Calculated properties

| compound | symmetry | case | functional | remark | result |
|---|---|---|---|---|---|
| 4H-silicon carbide | P63mc, #186 | Zn substitutional on Si, 4H polytype, charge -1, spin 1/2, on the hexagonal site of Si, about Cs symmetry, nucleus: C with 4 Si at 1.89 to 1.90 Å, 2.93 Å from the atom with the most spin, mean of 2 alike | HSE06 | - | A_iso(¹³C) 11.2 MHz; dipolar part of the ¹³C hyperfine interaction, (A∥ − A_iso)/2 6.04 MHz; local spin population from Voronoi analysis 0.053 electrons; l = 0 projected spin population in the atom's PAW sphere 0.003 electrons; p-orbital spin population in the atom's PAW sphere 0.033 electrons |
| C | Fd-3m | vacancy of C next to interstitial H, charge 0, spin 3/2, about C3v symmetry, nucleus: C with 4 C at 1.49 to 1.55 Å, 1.49 Å from the atom with the most spin, mean of 6 alike | PBEsol on HSE06 geometries | a state with opposed spins is lower; not HSE06's ground state | A_iso(¹³C) -5.18 MHz; dipolar part of the ¹³C hyperfine interaction, (A∥ − A_iso)/2 0.82 MHz; local spin population from Voronoi analysis 0.011 electrons |